Simulation summary

According to HLE16, zinc mercury sulfide (ZnHgS2) (space group P21/m, no. 11) has a CBM effective mass of 0.32 m₀.